YSc2Se3 (P-3m1) by r2SCAN → density of states at the Fermi energy 0.558 per eV per atom
scandium nickel borocarbide (ScNi2B2C) (I4/mmm) by r2SCAN → density of states at the Fermi energy 0.542 per eV per atom
Be3Si2 (P-3) by r2SCAN → density of states at the Fermi energy 0.112 per eV per atom
Bi17Te2 (R-3m) by r2SCAN+rVV10 → density of states at the Fermi energy 0.24 per eV per atom
silver(II) oxide (AgO) (P42/mmc) by r2SCAN → density of states at the Fermi energy 0.424 per eV per atom
CoPd3 (Pm-3m) by r2SCAN → density of states at the Fermi energy 1.327 per eV per atom
Pd4Pt16As5Se11 (P1) by r2SCAN → density of states at the Fermi energy 0.34 per eV per atom
Sr3Ca2Pt4Zn2P6 (P-3m1) by r2SCAN → density of states at the Fermi energy 0.329 per eV per atom